DFT results

With r2SCAN, we obtain for a Pt substitutional on Au (Pt_Au) in tetragonal Sc3NiAu2 (P4/mmm, tetragonal) (1 out of 8) a substitution energy of -0.93 eV.

Calculations on an Al substitutional on Si (Al_Si) in tetragonal HfRh4Zn2Si (P4/mmm, tetragonal) (1 out of 4) with r2SCAN yield a density of states within about 0.4 eV of the Fermi level of 0.219 states/eV per atom.

With PBEsol, we obtain for monoclinic Ge2SeTe(010) surface (Cm, monoclinic) (film thickness 10.1 Å) an ionization energy of 4.73 eV.

With PBEsol, we obtain for a (001) film of NaP (about 10 Å thick, with K for the outermost Na) an electron affinity of 0.90 eV.

With SG4, we obtain for an Al substitutional on Zn (Al_Zn) (next to 6 Ag and 2 Au) in orthorhombic AuAg5Zn6 (Cmmm, orthorhombic) (1 out of 18) (remark: doubtful: it includes the strain energy of another functional's geometry) a substitution energy of -0.19 eV.

With LDA, we obtain for Cs2NaTiCl6 (Fm-3m) a density of states within about 0.2 eV of the Fermi level of 0.741 states/eV per atom, a spin polarisation near the Fermi level of 100 % and a largest spin moment on one atom of 0.890 μB.

Calculations on the (100) surface of Ba2CuGe2O7 (P-421m) (4.2 Å film) with r²SCAN+rVV10 yield an ionization energy of 4.92 eV.

Calculations on Ir8Rh2Co (C2/m) with PBEsol yield a magnetic moment of 0.05 μB per atom.